Simulation summary

Ga₄Al₃Sb₄As₃ in Imm2; PBEsol; shear modulus (Hill average) 33.58 GPa; Young's modulus (Hill average) 84.57 GPa; Poisson's ratio (Hill average) 0.259; Vickers hardness (empirical estimate) 5.070 GPa; longitudinal speed of sound in a polycrystal 4.614 km/s
Ti₂MoCo in Fm-3m; HSE06 (remark: doubtful: it includes the strain energy of another functional's geometry); energy of formation -0.14 eV per atom
In₂Al₃N₅ in C2/m; GLLB-SC; mean electron mass 0.25 electron masses
SrAg₂S₂ in I4/mmm; PET-OMAD-S (machine-learned potential); volume 20.5 Å³ per atom
TiMnCoSn in F-43m; PET-OMat-S (machine-learned potential); shear modulus (Hill average) 97.90 GPa; Young's modulus (Hill average) 244.2 GPa; elastic constant C11 285.5 GPa; elastic constant C12 98.62 GPa; elastic constant C44 101.0 GPa; Poisson's ratio (Hill average) 0.247
Hf₄Ni₄BiSb₃ in Fmm2; r2SCAN+rVV10 (remark: doubtful: it includes the strain energy of another functional's geometry); energy of formation -0.43 eV per atom
Sb₃S₂ in I4/mmm; LDA (VWN); density of states within about 0.2 eV of the Fermi level 0.526 states/eV per atom
wurtzite-derived Mg₂PN₃; PBEsol; mean electron mass 0.39 electron masses
zinc germanium arsenide in Ama2; r2SCAN; density of states within about 0.4 eV of the Fermi level 0.086 states/eV per atom; energy relative to the I-42d order 39.37 meV/atom
Ca2ReRh3 in R-3m; OFR2; density of states within about 0.2 eV of the Fermi level 0.523 states/eV per atom
Rb₃K₂LiP₂ in R-3m; PBEsol; elastic constant C13 4.13 GPa; elastic constant C33 37.26 GPa; elastic constant C44 4.55 GPa; Poisson's ratio (Hill average) 0.288; longitudinal speed of sound in a polycrystal 3.168 km/s; transverse speed of sound in a polycrystal 1.728 km/s
ScPb₂TaO₆ in I4/m; PBEsol; hole mass (harmonic mean over directions) 0.728 m_e; energy relative to the Fm-3m structure -17.20 meV/atom
Y6AsBi3Sb2 in C2; PBEsol; volume 28.5 Å³ per atom
Mn₃Ga in P6₃/mmc; MS-PBEl; net moment 1.36 μB per atom [experimental value: Mn3Ga (D022, I4/mmm): saturation moment per atom = 0.26 μB]
Mo₂CrRuN₄ in P-3m1, P-3m1 ordered phase, 9% dissimilar pairs; r2SCAN; density 8.700 g/cm³; mean distance to the nearest neighbour 2.077 Å; lattice constant a 2.824 Å; lattice constant c 22.17 Å
Cs₂AgPbBr₅Cl in I4mm; r2SCAN; energy of formation -1.43 eV per atom
PdNi₅ in C2/m, magnetic moments reversed on every other (010) plane; PBEsol; net moment 0.00 μB per atom
Sc₃In₅ in Cmmm; r2SCAN; volume 22.5 Å³ per atom
TiCu₂Al in Fm-3m; MS2; energy of formation -0.33 eV per atom
Co₆CuAg in Pmm2, under an applied pressure of 10 GPa; PBEsol; net moment 1.23 μB per atom
InGa₄AlSb₆ in Pmm2; HSE06; density 5.314 g/cm³; mean distance to the nearest neighbour 2.679 Å; lattice constant a 4.392 Å; lattice constant b 4.395 Å; lattice constant c 18.64 Å; mean distance from the Sb site to its 4 nearest neighbours 2.691 Å
Pb₂HgS₂Te in Cm; WC; energy of formation -0.44 eV per atom
La6BiSbO6 in Cm; MACE-MPA-0 (machine-learned potential); energy of formation -2.94 eV per atom
Si₃C₄ in C2/m; r2SCAN; calculated smallest direct gap 1.769 eV
LaY₂RhPd₂Al₃ in Amm2, +3% [001] uniaxial strain; OFR2; density of states within about 0.2 eV of the Fermi level 0.690 states/eV per atom
Al₅N₂P₂Sb in R3m; mBEEF (remark: doubtful); density of states within about 0.2 eV of the Fermi level 0.209 states/eV per atom
In3GaAl2As6 in C222; evGW@r2SCAN; calculated smallest direct gap 1.298 eV
WMoCo₈Al₂ in P3m1; HSE06; density of states within about 0.4 eV of the Fermi level 0.368 states/eV per atom; spin polarisation near the Fermi level -4.94 %; largest spin moment on one atom 2.152 μB
MgHg₃S₄ in R3m, +1% [1-100] uniaxial strain; HSE06; lattice constant a 4.177 Å; lattice constant c 40.41 Å; density 6.201 g/cm³; mean distance to the nearest neighbour 2.524 Å; shortest distance from S to its first shell of neighbours 2.452 Å; longest distance from S to its first shell of neighbours 2.569 Å
Hf₃SnS₅Te₃ in P3m1; r2SCAN+rVV10; volume 25.7 Å³ per atom
V₃GaC in Pm-3m; r2SCAN; density 6.184 g/cm³; mean distance to the nearest neighbour 2.154 Å; lattice constant a 3.979 Å; mean distance from the V site to its 2 nearest neighbours 1.989 Å
KRb₅Au₂Br₄ in C2/m; r2SCAN+SOC (remark: doubtful); hole mass (harmonic mean over directions) 2.515 m_e